DFT results

When monoclinic NbCl3Br (space group C2/m) is calculated with rev-vdW-DF2, the bulk modulus is 18 GPa.
We ran DFT-r2SCAN on the (110) surface of HfZr4N (space group P-1) (7.4 Å film) and found that its surface energy is 1.90 J/m².
We ran DFT-HSE06 on monoclinic Tl2ReCl2Br4(001) surface (space group C2/m) (17.7 Å thick film) (remark: not the ground state) and found that its surface energy is 0.04 J/m².
We ran rVV10 on a two-dimensional structure of monoclinic Nb2Mo3Se10 (space group Cm) (2-layer-thick film) and found that its work function is 5.46 eV.
We ran HSE03 on monoclinic LaAuS2(010) surface (space group C2/m) (9.2 Å thick film) (remark: doubtful: it includes the strain energy of another functional's geometry) and found that its surface energy is 0.47 J/m².
We ran DFT-r2SCAN on hexagonal Sc2PBi(11-20) surface (space group P63/mmc) (3.8 Å thick film) and found that its ionization energy is 5.61 eV.
We ran WC on tetragonal CdHg2S3(100) surface (space group I-4m2) (8.3 Å thick film) and found that its ionization energy is 5.68 eV.
When hexagonal YPd2Sn(10-10) surface (space group P63/mmc) (11.8 Å thick film) is calculated with PET-MAD-S 1.6 (machine-learned potential), the surface energy is 1.62 J/m².
We ran DFT-r2SCAN on a film with its surfaces parallel to the (100) planes of Pd4Au4Ag (~8 Å thick, indexed on the ordered crystal's axes, outermost Au replaced by Cu) and found that its work function is 4.74 eV.
When orthorhombic Sc7Co2Se2(010) surface (space group Imm2) (20.7 Å thick film) is calculated with DFT (LDA) (remark: doubtful: it includes the strain energy of another functional's geometry), the surface energy is 1.92 J/m².
We ran DFT-HSE06 on Mn substituting for Co (site 1 of 2) in BaCoO3 (space group R-3m) (1 in 6) and found that its net spin moment of the cell is 8 μB and its largest spin moment on one atom is 2.698 μB.
When La4Au2Ag3 (space group P-3m1) is calculated with PET-OMAD-S (machine-learned potential) (remark: without LO-TO splitting), the highest zone-center phonon is 127 cm⁻¹.
When Te-site Sb (SbTe) (site 1 of 2) in monoclinic Cu2HgSiSTe3 (space group Cm) (1-in-12 replacement) is calculated with DFT-HSE06 (remark: doubtful: it includes the strain energy of another functional's geometry), the substitution energy is 1.17 eV.
When a film with its surfaces parallel to the (110) planes of SrLaAgIn (thickness of about 8 Å, with substitution of the outermost In by Al) is calculated with DFT-r2SCAN, the computed band gap is 0.00 eV.
We ran DFT-r2SCAN on tetragonal Y5Ir4In(110) surface (space group P4/mmm) (9.4 Å thick film) and found that its work function is 3.57 eV.
We ran DFT-r2SCAN on a film with its surfaces parallel to the (110) planes of Co2Pt (slab thickness ca. 7 Å, Miller indices {100} referred to the underlying cubic lattice) and found that its density of states within about 0.2 eV of the Fermi level is 0.892 states/eV per atom, its spin polarisation near the Fermi level is -61.42 % and its largest spin moment on one atom is 2.160 μB.